First-principles data

formula & case & theory & remark & surface reaction energy ΔE, each adsorbate in its own cell [eV] \\
\hline
surface reaction Ru(acac)(CO)(ads) → Ru(CO)(ads) + acac(ads) on Ru(10$\bar{1}$1) & acac: acetylacetonate & r²SCAN+rVV10//rev-vdW-DF2 & this method puts whole depositions too far uphill & -0.13 \\